Computed values

HSE06 at r²SCAN's lattice run on zinc blende BAs, complex formed by a substitutional C impurity at the As site and a substitutional Si impurity at the B site (C_{As}–Si_{B}), defect charge 0, point group C3v finished: C–B separation averaged over 3 neighbours of the defect's carbon atom (64-site supercell, single-k-point sampling) = 1.715 Å, Si–C bond length at the defect (64-site supercell, single k-point) = 1.907 Å